DFT results

Formula & Space group & System & Theory & Result \\
\hline
AlB2-type Al$_{2}$Th(11-20) & - & 6.6 Å thick film & BLYP & electron work function 3.68 eV \\
ordered Al$_{0.625}$Ga$_{0.375}$P$_{0.875}$Sb$_{0.125}$ & Cm & - & SevenNet-0 (machine-learned potential) & atomic volume 21.7 Å³/atom \\